Simulation summary

Task: estimate the DFT (r2SCAN) result for orthorhombic Co-Ir compound Co3Ir in Pmmm.
Answer: interband ε2 (3 eV) 19 and interband ε2 (5 eV) 6.0

Task: estimate the DFT (r2SCAN) result for cubic copper zinc telluride (Cu3ZnTe4) in P-43m.
Answer: mean Bader basin volume (Cu) 15.4 Å³, mean Bader basin volume (Zn) 14.1 Å³ and mean Bader basin volume (Te) 33.0 Å³

Q: What does r²SCAN+rVV10 give for monoclinic thallium plutonium hafnium selenide (Tl2Pu2HfSe6) in C2/m?
A: The mean Bader charge (Tl) is 0.59 e, the mean Bader charge (Pu) is 1.71 e, the mean Bader charge (Hf) is 2.10 e and the mean Bader charge (Se) is -1.12 e.

Q: What does hybrid DFT (HSE06) give for triclinic europium niobium oxide (Eu3NbO7) in P-1?
A: The calculated band gap is 3.1 eV.

Q: What does DFT (r2SCAN) give for monoclinic silver bismuth zinc fluoride (Ag2BiZnF8) in P2/m?
A: The volume is 14 Å³/atom.

Task: estimate the DFT (r2SCAN) result for tetragonal Mg-Cu-Zn compound MgCu4Zn8 in I4/m.
Answer: colour CIELAB (L*) 85, colour CIELAB (a*) 0.00, colour CIELAB (b*) -3 and colour CIELAB (C*) 3

Q: What does DFT (r2SCAN) give for tetragonal Sc-Mg-Au compound ScMg3Au12 in P4/mmm?
A: The interband ε2 (3 eV) is 9.8 and the interband ε2 (5 eV) is 5.5.

Task: estimate the DFT (r2SCAN) result for orthorhombic Ti-Mo-Zn compound Ti3Mo2Zn in Cmmm.
Answer: reflectance (450 nm) 55 %, reflectance (550 nm) 58 %, reflectance (633 nm) 56 % and reflectance (650 nm) 55 %

Q: What does DFT (r2SCAN) give for monoclinic Sr-Rh-Ag-Au compound Sr8RhAgAu2 in P2/m?
A: The states at the Fermi level is 0.59 per eV per atom.

Task: estimate the r²SCAN+rVV10 result for monoclinic sodium yttrium iodide (Na3YI6) in C2.
Answer: mean electron mass 1.60 m_e

Q: What does DFT (r2SCAN) give for monoclinic yttrium bismuth mercury oxide (YBiHgO4) in C2/m?
A: The energy of formation is -1.9 eV/atom.

Q: What does DFT (r2SCAN) give for MnFe6Ge in P-6m2?
A: The states at the Fermi level per eV per atom of its element (Mn 3d) is 0.30, the states at the Fermi level per eV per atom of its element (Fe 3d) is 0.47, the states at the Fermi level per eV per atom of its element (Ge 4s) is 0.021 and the states at the Fermi level per eV per atom of its element (Ge 4p) is 0.35.

Q: What does DFT (r2SCAN) give for ScHfZr4Si4 in P4/m?
A: The site moments (Sc) is 0.22 μB, the site moments (Hf) is 0.04 μB and the site moments (Zr) is 0.08 μB.

Task: estimate the r²SCAN+rVV10 shifted to the HSE06 gap result for K2CuMgCl5 in Cmc21.
Answer: refractive index at 589 nm (along a) 1.72, refractive index at 589 nm (along b) 1.69 and refractive index at 589 nm (along c) 1.70

Q: What does DFT (r2SCAN) give for cubic strontium rhodium titanium oxide (Sr2RhTiO6) in Fm-3m?
A: The electrons per atom (filled shells, Rh 4d) is 6.9, the band centre from the Fermi level (filled shells, Rh 4d) is -3.72 eV, the electrons per atom (filled shells, Ti 3d) is 2.1, the band centre from the Fermi level (filled shells, Ti 3d) is -4.29 eV, the electrons per atom (filled shells, O 2p) is 5.0 and the band centre from the Fermi level (filled shells, O 2p) is -3.40 eV.

Q: What does r²SCAN+rVV10 give for orthorhombic calcium zinc bismuth antimonide (Ca2ZnBiSb) in Pmmn?
A: The nearest neighbours (Zn–Sb) is 2.59 Å, the nearest neighbours (Zn–Bi) is 2.72 Å and the nearest neighbours (Ca–Sb) is 3.17 Å.

Q: What does DFT (r2SCAN) give for YIrAs in I41md?
A: The plasma frequency is 3.40 eV, the rms Fermi velocity is 4.62 ×10⁵ m/s, the resistivity times mean free path is 20.5 ×10⁻¹⁶ Ω m², the lowest plasma frequency is 2.22 eV, the highest plasma frequency is 3.86 eV and the resistivity times mean free path along best axis is 16.2 ×10⁻¹⁶ Ω m².

Q: What does r²SCAN+rVV10 give for orthorhombic NbK3Te2S2 in Fmm2?
A: The volume is 34 Å³/atom.

Task: estimate the DFT (r2SCAN) result for hexagonal Zr-Nb compound ZrNb2 in P63/mmc.
Answer: bulk modulus 145 GPa

Q: What does r²SCAN+rVV10 give for trigonal Sn2Rb2SbAs in P3m1?
A: The electrons per atom (filled shells, Rb 4p) is 6.0, the band centre from the valence band top (filled shells, Rb 4p) is -12.33 eV, the electrons per atom (filled shells, Sn 5s) is 1.6, the band centre from the valence band top (filled shells, Sn 5s) is -6.74 eV, the electrons per atom (filled shells, Sn 5p) is 2.5 and the band centre from the valence band top (filled shells, Sn 5p) is -2.55 eV.

Task: estimate the DFT (r2SCAN) result for orthorhombic barium gold aluminum germanide (Ba2Au6AlGe) in Immm.
Answer: reflectance (450 nm) 40 %, reflectance (550 nm) 48 %, reflectance (633 nm) 54 % and reflectance (650 nm) 55 %

Task: estimate the r²SCAN+rVV10 result for tetragonal CaHAt in P4/nmm.
Answer: nearest neighbours (Ca–H) 2.35 Å and nearest neighbours (Ca–At) 3.34 Å

Task: estimate the DFT (r2SCAN) result for tetragonal scandium nickel palladium silicide (ScNiPdSi3) in I4/mmm.
Answer: interband ε2 (0.5 eV) 73, interband ε2 (0.75 eV) 33, interband ε2 (1 eV) 20, interband ε2 (1.25 eV) 22, interband ε2 (1.5 eV) 22 and interband ε2 (2 eV) 20

Q: What does r²SCAN+rVV10 give for monoclinic C7H5O2Cl in P21?
A: The hole mass (along b) is 8.4 m_e, the hole mass (at 10° from a) is 11 m_e and the hole mass (at 10° from the normal to the ab plane) is 26 m_e.

Q: What does r²SCAN+rVV10 give for monoclinic Ca(HSeO4)2·H2O in P21/c?
A: The hole mass (normal to the bc plane) is 2.7 m_e and the hole mass (along b) is 3.3 m_e.

Q: What does DFT (r2SCAN) give for Gd3Ni7B2 in P63/mmc?
A: The plasma frequency is 2.34 eV, the rms Fermi velocity is 2.64 ×10⁵ m/s, the resistivity times mean free path is 25.1 ×10⁻¹⁶ Ω m², the lowest plasma frequency is 2.28 eV, the highest plasma frequency is 2.46 eV and the resistivity times mean free path along best axis is 24.6 ×10⁻¹⁶ Ω m².

Q: What does r²SCAN+rVV10 give for monoclinic Ba-Sr-Ni compound BaSrNi in P21/m?
A: The density is 3.78 g/cm³.

Q: What does r²SCAN+U give for triclinic radium neptunium americium oxide (Ra2NpAmO6) in P-1?
A: The net moment is 0.0 μB/atom.

Q: What does DFT (r2SCAN) give for KBOF2 in P21/c?
A: The hole mass (at 6° from the normal to the ab plane) is 36 m_e.

Task: estimate the DFT (r2SCAN) result for tetragonal Co-Pt-Zn compound CoPt15Zn4 in P4/mmm.
Answer: volume 15 Å³/atom

Q: What does DFT (r2SCAN) give for rhombohedral protactinium americium oxide (Pa2AmO7) in R-3m?
A: The sizes of spin moments (with spin-orbit coupling, Am) is 4.42 μB.

Q: What does r²SCAN shifted to the HSE06 gap give for K3PaGe2O8 in P-3m1?
A: The refractive index at 589 nm (across c) is 1.75 and the refractive index at 589 nm (along c) is 1.79.